Calculations on Rh4Ge3Sb (Pm) with r2SCAN yield a ⟨ε2^inter⟩ (800–2500 nm) of 12.